DFT results

| formula | case | theory | remark | log10 of net reaction events per site per second at 150 °C, disregarding competing reactions | log10 of net reaction events per site per second at 250 °C, disregarding competing reactions | log10 of net reaction events per site per second at 350 °C, disregarding competing reactions |
|---|---|---|---|---|---|---|
| amorphous SiO2 with 4.1 OH per nm² | reaction O-[C3H9Si]* + InCp → O-In* + [C3H9Si]C5H5 (InCp = (cyclopentadienyl)indium) at a full inhibitor layer of (dimethylamino)trimethylsilane (bound by SiMe3(NMe2) + H* → SiC3H9* + C2H7N; 2.8 per nm²), 1.45 nm² cell, gas at 10 Pa | transition-state theory on HSE06-D3(BJ)//r²SCAN+rVV10 | not checked against measurements; one patch of a glass that a learned potential made; the slab has a lower form; with estimated vibrations | -24.0 | -19.2 | -16.0 |